With Quantum ESPRESSO (PBE, equivalent core), we obtain for H2N–Si(CH2)–CH2–Si–H dimers at +1.5% strain a left-atom Si 2p core level shift of 0.89 eV and a ΔBE(Si 2p, right atom) of 0.59 eV.